DFT results

transition-state theory on rev-vdW-DF2//r2SCAN+rVV10 predicts that the reaction N-H* + HfCl4 → N-HfCl3* + HCl (first ligand exchange) on Si(100)-(2×1) with one NH2 and one H per dimer, all NH2 on the same side of the dimer row (1.18 nm² surface cell) (remark: r2SCAN+rVV10 missed its lab check on barriers; a higher saddle may lie on the way; the products lie above the transition state) has a base-10 logarithm of the per-site rate (s⁻¹, per free site) of barrier crossing from the gas at 1 Torr and 300 °C of 4.4, a base-10 logarithm of the per-site rate (s⁻¹, per free site) of barrier crossing from the gas at 1 Torr and 400 °C of 3.7, a log10 k (s⁻¹) for barrier crossing from the adsorbed state, 100 °C of 0.7, a log10 k (s⁻¹) for barrier crossing from the adsorbed state, 200 °C of 3.3, a log10 k (s⁻¹) for barrier crossing from the adsorbed state, 300 °C of 5.0 and a log10 k (s⁻¹) for barrier crossing from the adsorbed state, 400 °C of 6.1.
DFT-PBEsol gives NiAs-type PtBi (P6_3/mmc, No. 194) (at the r2SCAN equilibrium geometry) a ρ₀λ product along a (constant mean free path approximation) of 8.94 ×10⁻¹⁶ Ω m², a ρλ along the c axis at constant λ of 12.4 ×10⁻¹⁶ Ω m² and a ρ0λ from the directionally averaged conductivity in the constant-mean-free-path approximation of 9.86 ×10⁻¹⁶ Ω m².
DFT-r2SCAN predicts that c-Si (Fd-3m) at a substitutional In doping level of 9.2×10²⁰ cm⁻³ (atomic fraction 1.85%) (regularly spaced neutral dopants, constrained to the pristine r2SCAN cell) (remark: not checked against measurements) has a change in the hole Fermi energy due to spin-orbit coupling (measured down from the valence band edge, rigid-band undoped host, same hole count) of 0.015 eV.
HSE06 on r2SCAN geometries predicts that an O atom (neighbours Ga at 1.84 Å (which has 4 O), Ga at 1.86 Å (4 O), In at 2.39 Å (4 O); 4.26 Å from the defect) at an O vacancy holding one H (charge 0; as H on metal; the missing O was bonded to 3 Ga; nearest metals Ga at 1.8 Å, Ga at 1.8 Å, Ga at 2.4 Å, Ga at 3.4 Å and Ga at 3.5 Å) in In-Ga-O in the amorphous phase (In:Ga at. ratio 1:5) (remark: not checked against measurements; a learned potential made the glass; this form is never the stable one in HSE06) has a one-third of the trace of the ¹⁷O hyperfine tensor of -96.0 MHz, a smallest-magnitude ¹⁷O A-tensor principal component of -86.0 MHz, an intermediate-magnitude principal component of the oxygen-17 hyperfine interaction of -86.0 MHz and a ¹⁷O hyperfine tensor eigenvalue of greatest magnitude of -117 MHz.
RPBE gives LiPt7 (Fm-3m, No. 225) (remark: not checked against measurements) an electron-phonon coupling parameter of 0.444, a transport EPC constant λtr of 0.456 and an Allen-Dynes logarithmic average phonon frequency of 11.3 meV.
scalar-relativistic LDA predicts that an isolated pair of neutral Cd and Xe atoms (lowest electronic state found, relative to the separate atoms) (remark: not checked against measurements) has an interaction energy ΔE_int at 1.4 Å of 55.76 eV, an interaction energy ΔE_int at 1.5 Å of 38.36 eV, an interaction energy ΔE_int at 1.6 Å of 26.67 eV, an interaction energy ΔE_int at 1.8 Å of 13.19 eV, an interaction energy ΔE_int at 2 Å of 6.684 eV and an interaction energy ΔE_int at 2.2 Å of 3.450 eV.
DFT-r2SCAN predicts that fluorine at the [1-10] tilt Σ11 (113) symmetric coincidence-site-lattice grain boundary in FCC Rh (solute coverage of one atom per 0.84 nm²) (remark: not checked against measurements) has a FS segregation energy with the solute staying at the site exposed by cleavage, substitutional site in bulk Rh as zero (negative = bound) of -3.33 eV.
rev-vdW-DF2 predicts that AlH(CH3)2F adspecies on the Al termination of Al3Ta(110) has a q_ads (Bader) of -0.94 e, an adsorption-induced work function change at a coverage of one adsorbate per 1.4 nm² of 0.22 eV and a maximum harmonic vibrational wavenumber of the adsorbate of 3002 cm⁻¹.
DFT (LDA) gives polar orthorhombic (Pca21) HfO2 with Si on 6.25% of the cation sites ((111)-oriented film, ε = +1% (biaxial), one Hf30Si2O64 special quasirandom structure, monodomain, x1 along the long cell axis, x3 along P referenced to fluorite) (remark: not checked against measurements) an e33 of -2.01 C m⁻², an e31 of -2.40 C m⁻², an e32 of -1.69 C m⁻², an e15 of -0.50 C m⁻² and an e24 of 0.84 C m⁻².
PBEsol on r2SCAN geometries gives an interstitial Li atom in amorphous hydrogenated silicon carbonitride, a-SiCN:H, containing 39 at.% H (charge state q = 0, arithmetic mean over cells) (remark: not checked against measurements; the glass is a bond-switching model; charge or spin leaves the guest in some cells) a migration energy barrier to a distance of 10 Å, referenced to the lowest site of 1.23 eV.
HSE06 on r2SCAN+rVV10 geometries gives a substrate-free Hf0.5Zr0.5O2 film with a thickness of 6 cation layers, cut parallel to the (001) plane of the polar Pca21 crystal (polar axis c, Hf and Zr in alternate planes, at +1.5% biaxial strain, with 1 × (OH⁻ added on the positive face and H⁺ added on the negative face) per 27 Å² cell) (remark: not checked against measurements) a surface energy (mean of both faces, relative to the equally strained crystal and free H2O at 0 K) of 1.19 J/m2, an energy relative to the bulk monoclinic (P21/c) phase without strain and free H2O at 0 K of 427.6 meV per cation and an energy of the equally strained parent crystal relative to the unstrained bulk monoclinic (P21/c) phase of 89.2 meV per cation.
HSE06 ΔSCF on r2SCAN geometries gives a hydroxyl's O at interstitial H (charge -1; with two electrons trapped on metals) in non-crystalline In–Ga–Zn oxide with [In]:[Ga]:[Zn] = 1:3:6 (remark: a learned potential made the glass; without the cell's charged background, about 0.2 eV higher per unit of positive charge; some sites may ionize in a larger cell; some sites include a lasting rearrangement of the glass; most sites are probably less stable than at charge +1) a mean O 1s core-level binding-energy shift over 16 sites (relative to the O mean in the defect-free film) of 1.10 eV, a lowest O 1s core-level shift among 16 sites, relative to the mean O 1s binding energy of the defect-free film of -0.16 eV, an O 1s core-level binding energy shift relative to the O average in the defect-free film (maximum over 16 sites) of 2.14 eV, an O 1s core-level shift (CLS) from the mean O 1s binding energy of the defect-free film, averaged over the 6 sites with 1 Ga and 2 Zn nearest neighbours of 1.42 eV and an average O 1s chemical shift for oxygen bonded to 2 Zn (3 sites, relative to the mean oxygen binding energy in the defect-free film) of 0.49 eV.
harmonic transition-state theory on RPBE//rev-vdW-DF2 gives the reaction CH2CHCCH2* → CH2CCHCH* + H* on Ru(10-15) a log10 k_fwd (s⁻¹) at 200 °C of 8.4, a log10 k_fwd (s⁻¹) at 300 °C of 9.2, a log10 k_fwd (s⁻¹) at 400 °C of 9.8 and a log10 of the reverse rate constant in s⁻¹ at 300 °C, per site at unit coverages of 6.7.
DFT-r2SCAN gives the F-H pair (F_i–H_i) in GaN (charge 0, atom: F with 3 Ga at 1.94 to 2.15 Å and 5 N at 2.31 to 2.43 Å, part of the defect) a ground-state q_Bader(F) of -0.84 e.
r2SCAN-D4//PBE0-D3(BJ) gives the gas-phase reaction Si(CH2Ph)(NMe2)3 → Si(NMe2)3 + CH2Ph a bond dissociation energy at 298 K (as an enthalpy) of 296.5 kJ/mol.
PBE0-D3(BJ) predicts that the gas-phase reaction BeEt2 → BeEt + Et (remark: not checked against measurements) has a bond dissociation energy at 298 K (as an enthalpy) of 343.6 kJ/mol and an entropy change of the reaction at 298 K and 1 bar of 174 J/(mol K).
rev-vdW-DF2 gives an adlayer of Al(CH3) on W(110) (1.14 nm² cell) a work function of the adsorbate-covered surface at 0.9 per nm² of 4.88 eV, a mean net charge per adsorbate from Bader analysis, coverage 0.9 per nm² of 0.72 e, a work function of the adsorbate-covered surface at 5.3 per nm² of 4.73 eV, a mean net charge per adsorbate from Bader analysis, coverage 5.3 per nm² of 0.71 e, a work function of the adsorbate-covered surface at 7.0 per nm² of 4.79 eV and a mean net charge per adsorbate from Bader analysis, coverage 7.0 per nm² of 0.72 e.
DFT-HSE06 gives wurtzite-type ZnO with sodium substituted on 8.33% and yttrium on 8.33% of the cation sites (fully relaxed, single Zn40Na4Y4O48 SQS) (remark: not checked against measurements) an ε⊥(0) relative to c at fixed strain of 8.45 and a κ33 (static, fixed strain) of 11.49.
optB88-vdW//rev-vdW-DF2 gives the decomposition CH2CH* → C2H2* + H* over Al-terminated γ-TiAl(110) (remark: the same calculation in rev-vdW-DF2 missed its lab check) an activation barrier relative to the adsorbed reactant of 0.39 eV.
scalar-relativistic CCSD(T) gives the isolated neutral Zr–Sb diatomic system (lowest electronic state found, relative to the separated-atom limit) (remark: not checked against measurements) an interaction energy ΔE_int at 0.4 Å of 5585.0 eV, an interaction energy ΔE_int at 0.45 Å of 3984.4 eV, an interaction energy ΔE_int at 0.5 Å of 2949.5 eV, an interaction energy ΔE_int at 0.6 Å of 1709.2 eV, an interaction energy ΔE_int at 0.7 Å of 1011.2 eV and an interaction energy ΔE_int at 0.8 Å of 603.4 eV.
LAK gives La5Pb3As (P63/mcm) (r2SCAN structure) (remark: its Fermi surface is small, so slight doping could change this greatly) a ballistic-limit conductance per cross-sectional area, current crossing the (0001) plane of 0.0297 ×10¹⁵ S/m², a ballistic-limit conductance per cross-sectional area, current crossing the (10-10) plane of 0.0244 ×10¹⁵ S/m², a ballistic-limit conductance per cross-sectional area, current crossing the (11-20) plane of 0.0246 ×10¹⁵ S/m² and a ballistic-limit conductance per cross-sectional area, current crossing the (10-11) plane of 0.0281 ×10¹⁵ S/m².
scalar-relativistic Hartree-Fock gives the isolated neutral Fe–Sn diatomic system (lowest electronic state found, relative to the separated-atom limit) (remark: not checked against measurements) an interaction energy ΔE_int at 0.3 Å of 8243.4 eV, an interaction energy ΔE_int at 0.35 Å of 5561.8 eV, an interaction energy ΔE_int at 0.4 Å of 3885.3 eV, an interaction energy ΔE_int at 0.45 Å of 2809.3 eV, an interaction energy ΔE_int at 0.5 Å of 2049.3 eV and an interaction energy ΔE_int at 0.6 Å of 1090.8 eV.
harmonic transition-state theory on RPBE//rev-vdW-DF2 predicts that the elementary step *AlO → *Al + *O on Mo(110) (remark: the saddle has no imaginary mode on a rigid slab) has a log10 k_fwd (s⁻¹) at 200 °C of 11.1, a log10 k_fwd (s⁻¹) at 300 °C of 11.4, a log10 k_fwd (s⁻¹) at 400 °C of 11.6 and a log10 of the reverse rate constant in s⁻¹ at 300 °C, per site at unit coverages of 8.4.
PBEsol on r2SCAN+rVV10 geometries predicts that In_Al at the 180° (11-20) domain wall in wurtzite AlN (armchair polarity-inversion boundary, defect charge 0, one per 107 Å² of interface, migration without kinks or bulging) (remark: not checked against measurements) has an Ea for the wall step through the defect, easier direction of 1.837 eV, a harder-direction activation barrier for a domain-wall step across the defect of 1.837 eV, an overall activation energy for the domain wall to cross the defect, easier direction of 2.067 eV, an overall barrier to wall passage through the defect, higher-barrier direction of 2.067 eV and a ΔE‡ for motion of the undefected domain wall, same area of wall of 1.873 eV.